transition-state theory on PBEsol with r2SCAN+rVV10's prefactor run on a single Cu adatom at a B step (with a triangular microfacet) of Re(0001) (remark: the same calculation in r2SCAN+rVV10 missed its lab check on barriers) finished: edge-diffusion jump rate per path along the base of the step at 25 °C = 44000 s⁻¹, edge-diffusion jump rate per path along the base of the step at 100 °C = 1.5e+06 s⁻¹, edge-diffusion jump rate per path along the base of the step at 250 °C = 8e+07 s⁻¹, edge-diffusion jump rate per path along the base of the step at 400 °C = 7.4e+08 s⁻¹
transition-state theory on RPBE with PBEsol's prefactor run on one Cr adatom at the triangular-microfaceted B step of the Ru(0001) surface (remark: the same calculation in r2SCAN+rVV10 missed its lab check on barriers; functionals disagree on its spin) finished: edge-diffusion jump rate per path along the base of the step at 25 °C = 5.9e+08 s⁻¹, edge-diffusion jump rate per path along the base of the step at 100 °C = 2.7e+09 s⁻¹, edge-diffusion jump rate per path along the base of the step at 250 °C = 1.5e+10 s⁻¹, edge-diffusion jump rate per path along the base of the step at 400 °C = 4e+10 s⁻¹